Calculated properties

r²SCAN run on Ga₃AlSb₃As (space group Pm) finished: crystal density = 5.113 g/cc, mean nearest-neighbor separation = 2.568 Å, unit-cell edge length a = 7.008 Å, length of lattice vector b = 4.253 Å, c-axis length = 7.370 Å, β angle of the conventional unit cell = 90.01 °
r²SCAN run on InGaO₃ (space group Pcca) finished: crystal density = 6.356 g/cc, mean nearest-neighbor separation = 1.870 Å, unit-cell edge length a = 5.159 Å, length of lattice vector b = 4.970 Å, c-axis length = 9.476 Å, avg. NN distance at the In site (4 neighbors) = 2.132 Å
r²SCAN run on BaLa₂Se₄ (space group Fd3̄m) finished: crystal density = 4.575 g/cc, mean nearest-neighbor separation = 3.042 Å, unit-cell edge length a = 12.85 Å, avg. NN distance at the Ba site (4 neighbors) = 3.124 Å
r²SCAN run on Ti3MoIn2 (space group P4/mmm) finished: crystal density = 7.233 g/cc, mean nearest-neighbor separation = 2.821 Å, unit-cell edge length a = 3.264 Å, c-axis length = 10.11 Å, avg. NN distance at the Mo site (8 neighbors) = 2.701 Å